a collision-limit estimate on CCSD(T)//PBE0-D3(BJ) gives the gas-phase reaction GaMe(NMe2)2 → GaMe(NMe2) + NMe2 (remark: not checked against measurements) a log10 of an upper bound on the high-pressure rate constant in s⁻¹ at 200 °C of -15.7.